Simulation summary

1. CdHg2Te3 (Pm): DFT (r2SCAN) lattice constant a 8.044 Å, lattice constant b 4.648 Å, lattice constant c 11.38 Å